Simulation summary

Task: estimate the r2SCAN+rVV10 result for K₂NiSe₂ (Immm).
Answer: ΔEf -0.97 eV/atom

Q: What does r²SCAN give for PtZnGe (P4₂/mmc)?
A: The ΔEf is -0.43 eV/atom.

Q: What does rev-vdW-DF2 give for KLiBi₂O₄ (C2)?
A: The ΔEf is -1.47 eV/atom.

Task: estimate the GGA-PBE result for ScCu4Zn (F-43m).
Answer: ΔEf -0.22 eV/atom

Task: estimate the r²SCAN result for BaSr₂UN₄ (Fmm2).
Answer: ΔEf -1.21 eV/atom

Task: estimate the GGA-PBE result for LiPtCu (P3m1).
Answer: ΔEf -0.26 eV/atom

In experiments on OsP2 (Pnnm), the formation enthalpy is -31.5 kcal/mol, or -0.455 eV/atom (298 K).
Q: What does r²SCAN give for marcasite-type OsP₂?
A: The ΔEf is -0.61 eV/atom.

Task: estimate the GGA-PBEsol result for BaMg3Pd2 (P6/mmm).
Answer: ΔEf -0.45 eV/atom

Task: estimate the r²SCAN result for SrCaCu₄As₄ (P4mm).
Answer: ΔEf -0.59 eV/atom

Q: What does r²SCAN give for BaSn₂Te₂S (Pm)?
A: The ΔEf is -0.95 eV/atom.

Q: What does r²SCAN give for K₂ZrS₃ (Cmcm) (NSP calculation)?
A: The ΔEf is -1.72 eV/atom.

Task: estimate the r²SCAN result for SrMgZn₄P₄ (C2/m).
Answer: ΔEf -0.64 eV/atom